Crystal	Symmetry	System	Theory	Remark	Result
Sc3Pt2Al	#71	-	vdW-DF3-opt1	-	density of electronic states g(E) within roughly 0.2 eV on either side of the Fermi level 0.644 states/eV per atom
MnCoIrSn	#47	-	WC	-	density of electronic states g(E) within roughly 0.2 eV on either side of the Fermi level 0.719 states/eV per atom; mean magnitude of the group velocity on the Fermi surface 2.285 10⁵ m/s; electron spin polarization in an energy window around EF 11.14 %; largest single-site spin moment (m_max) 3.356 μ_B
HfScCu	#123	-	BEEF-vdW	doubtful: the average over energy may be far from the value at the Fermi level itself, and can even change the other way	density of electronic states g(E) within roughly 0.2 eV on either side of the Fermi level 1.392 states/eV per atom
BaMg2Cu2	I4/mmm	-	MS1	-	density of electronic states g(E) within roughly 0.2 eV on either side of the Fermi level 0.525 states/eV per atom
D022 VNi3	#139	+1.6% uniaxial strain parallel to [001]	BLYP	-	density of electronic states g(E) within roughly 0.2 eV on either side of the Fermi level 0.783 states/eV per atom; mean magnitude of the group velocity on the Fermi surface 2.520 10⁵ m/s; strain energy 1.748 meV/atom; uniaxial stress σ (positive in tension) 2.770 GPa
Ca2Zn3La	#123	-	r2SCAN+rVV10	-	density of electronic states g(E) within roughly 0.2 eV on either side of the Fermi level 0.802 states/eV per atom
GaZn5	#164	-	vdW-DF3-opt2	-	density of electronic states g(E) within roughly 0.2 eV on either side of the Fermi level 0.273 states/eV per atom
LaV2Si2C	#123	-	rVV10	-	density of electronic states g(E) within roughly 0.2 eV on either side of the Fermi level 0.650 states/eV per atom
Re2SSeTe2	P3m1	-	GGA-PBEsol	-	density of electronic states g(E) within roughly 0.2 eV on either side of the Fermi level 0.928 states/eV per atom; largest single-site spin moment (m_max) 0.000 μ_B
Ti2RuNiAl2	P-6m2	-	r²SCAN	-	density of electronic states g(E) within roughly 0.2 eV on either side of the Fermi level 0.697 states/eV per atom; direction-averaged Drude plasma frequency 3.847 eV; bare in-plane plasma frequency ωp,ab 3.650 eV; Drude plasma frequency for light polarized along c 4.212 eV; ⟨ρλ⟩ (orientational average) 12.06 10⁻¹⁶ Ω m²; (ρλ)_ab 13.33 10⁻¹⁶ Ω m²
HgZn2Sn2Te5	Imm2	-	GGA-PBEsol	doubtful	density of electronic states g(E) within roughly 0.2 eV on either side of the Fermi level 0.279 states/eV per atom
Hf2MoNi	P4/mmm	-	r²SCAN	-	density of electronic states g(E) within roughly 0.2 eV on either side of the Fermi level 0.827 states/eV per atom; mean magnitude of the group velocity on the Fermi surface 3.756 10⁵ m/s
Y2Co2CSi2	C2/m	at 1.5 GPa	r²SCAN	-	density of electronic states g(E) within roughly 0.2 eV on either side of the Fermi level 0.557 states/eV per atom
Pb2TiNbO6	#123	(001) biaxial strain, ε = +1%	SCAN+rVV10	-	density of electronic states g(E) within roughly 0.2 eV on either side of the Fermi level 0.259 states/eV per atom; strain energy 2.815 meV/atom; mean biaxial stress (tension positive) 3.638 GPa
ZrIr2Zn	#123	(110) biaxial strain, ε = -1.5%	r²SCAN	-	density of electronic states g(E) within roughly 0.2 eV on either side of the Fermi level 0.208 states/eV per atom; mean magnitude of the group velocity on the Fermi surface 5.852 10⁵ m/s; strain energy 9.198 meV/atom; mean biaxial stress (tension positive) -6.309 GPa
LaIn2	#227	-	AM05	-	density of electronic states g(E) within roughly 0.2 eV on either side of the Fermi level 0.617 states/eV per atom